First-principles data

DFT-HSE06 gives an O vacancy plus N close to the interface between orthorhombic-phase Hf0.5Zr0.5O2(100) and amorphous SiO2 (located 0.3 Å inside the orthorhombic Hf0.5Zr0.5O2 layer from interface 1) (remark: one site in one model; the passivant doesn't stay bonded at the defect; includes a wider rearrangement of the stack; its depth differs with its charge; this method missed its lab check) an E(+5/+3) − Ev, orthorhombic Hf0.5Zr0.5O2 of 1.83 eV.